{"compound": "Si impurity at a Σ19 [1-10](331) symmetric tilt GB in fcc Cu", "system": "lowest-energy site, one solute atom per 1.11 nm²", "method": "r²SCAN", "d_min(Si-Cu) at the Si solute [Å]": 2.39, "atoms-in-molecules (AIM) charge of the Si solute atom [e]": 0.16, "Voronoi volume of the Si solute [Å³]": 11.6}